r²SCAN gives the Si self-interstitial in NbSi2 (space group P6_222, No. 180) (remark: not checked against measurements) a ΔVm for basal-plane hops of -1.3 Å³, a Vineyard prefactor of the jump rate, basal-plane hop of 18 THz and an unstable-mode frequency (magnitude) at the saddle point for a jump in the ab plane of 3.1 THz.

r²SCAN gives Ta–Si vacancy pair in SiTa2 (space group I4/mcm, No. 140) (remark: not checked against measurements) a ΔVm for basal-plane hops of -1.2 Å³, a Vineyard prefactor of the jump rate, basal-plane hop of 80 THz and an unstable-mode frequency (magnitude) at the saddle point for a jump in the ab plane of 3.7 THz.

r²SCAN gives Rh vacancy pair in Rh (space group Fm-3m, No. 225) (remark: not checked against measurements) a ΔVm of 0.1 Å³, a harmonic transition state theory (hTST) attempt frequency of 14 THz and a modulus of the transition state's imaginary vibrational frequency of 1.5 THz.

r²SCAN predicts that Sc_Si–V_Si defect complex in ScSi (space group Cmcm, No. 63) (remark: not checked against measurements; uses lower magnetic states in which it wasn't relaxed) has an activation volume of migration along the b axis of 12.8 Å³, a Vineyard attempt frequency along b of 39 THz and an absolute value of the imaginary vibrational frequency of the transition state for the hop along b of 3.7 THz.

r²SCAN predicts that a lattice vacancy in Cu (space group Fm-3m, No. 225) (remark: not checked against measurements) has a ΔVm of 1.8 Å³, a harmonic transition state theory (hTST) attempt frequency of 6.3 THz and a modulus of the transition state's imaginary vibrational frequency of 2.9 THz.

r²SCAN gives Rh–Si vacancy pair in RhSi (space group P2_13, No. 198) (remark: not checked against measurements; a lower path may exist) a ΔVm of -1.1 Å³, a harmonic transition state theory (hTST) attempt frequency of 53 THz and a modulus of the transition state's imaginary vibrational frequency of 3.3 THz.

r²SCAN gives Al_La–V_La defect complex in Al2La (space group Fd-3m, No. 227) (remark: not checked against measurements) a ΔVm of 3.5 Å³, a harmonic transition state theory (hTST) attempt frequency of 7.7 THz and a modulus of the transition state's imaginary vibrational frequency of 1.9 THz.

r²SCAN predicts that a Mo vacancy in Al8Mo3 (space group C2/m, No. 12) (angle between the a and c axes of 101°) (remark: not checked against measurements; a lower path may exist; uses lower magnetic states in which it wasn't relaxed) has a saddle-point volume minus initial-state volume for a jump along c of 4.1 Å³, a Vineyard prefactor of the jump rate, c-axis hop of 1300 THz and an unstable-mode frequency (magnitude) at the saddle point for diffusion along [001] of 2.8 THz.

r²SCAN gives Al_Zr–V_Zr defect complex in Al3Zr (space group I4/mmm, No. 139) (Strukturbericht D0_23) (remark: not checked against measurements; a lower path may exist) a saddle-point volume minus initial-state volume for a jump along c of 5.9 Å³ and an unstable-mode frequency (magnitude) at the saddle point for diffusion along [001] of 3.6 THz.

r²SCAN gives Al vacancy in AuAl (space group P21/m) (cell with β = 92°) (remark: not checked against measurements; the path runs obliquely to this direction) a migration activation volume across (001) of 4.8 Å³, a ν* (Vineyard) for the hop across (001) of 7.4 THz and a modulus of the imaginary mode frequency at the saddle, across (001) of 1.5 THz.

r²SCAN predicts that Si_Ca–V_Ca defect complex in CaSi2 (space group R-3m, No. 166) (remark: not checked against measurements; a lower path may exist) has a ΔVm for basal-plane hops of 6.0 Å³, a Vineyard prefactor of the jump rate, basal-plane hop of 12 THz and an unstable-mode frequency (magnitude) at the saddle point for a jump in the ab plane of 2.2 THz.

r²SCAN gives Pt-Al divacancy in PtAl (space group P213) (remark: not checked against measurements; a lower path may exist) a ΔVm of -0.8 Å³, a harmonic transition state theory (hTST) attempt frequency of 21 THz and a modulus of the transition state's imaginary vibrational frequency of 2.2 THz.

r²SCAN gives the Mo self-interstitial in Mo5Si3 (space group I4/mcm, No. 140) (remark: not checked against measurements; its lowest form is Mo on Si's site plus Si interstitial) a ΔVm for basal-plane hops of 2.5 Å³, a Vineyard prefactor of the jump rate, basal-plane hop of 1.8 THz and an unstable-mode frequency (magnitude) at the saddle point for a jump in the ab plane of 2.4 THz.

r²SCAN predicts that the Al self-interstitial in Al3Ni (space group Pnma, No. 62) (remark: not checked against measurements; its lowest form is Al on Ni's site plus Ni interstitial) has a migration volume ΔVm (∥ a) of -2.7 Å³, a Vineyard prefactor for migration along a of 75 THz and an imaginary mode frequency at the transition state (absolute value), hop along a of 1.9 THz.

r²SCAN gives the Si self-interstitial in HfSi (space group Pnma, No. 62) (remark: not checked against measurements) a saddle-point volume minus initial-state volume for a jump along c of 6.0 Å³, a Vineyard prefactor of the jump rate, c-axis hop of 9.9 THz and an unstable-mode frequency (magnitude) at the saddle point for diffusion along [001] of 3.6 THz.

r²SCAN gives V vacancy in Al3V (space group I4/mmm) (D022 structure) (remark: not checked against measurements; uses lower magnetic states in which it wasn't relaxed) a ΔVm for basal-plane hops of 6.4 Å³, a Vineyard prefactor of the jump rate, basal-plane hop of 200 THz and an unstable-mode frequency (magnitude) at the saddle point for a jump in the ab plane of 2.0 THz.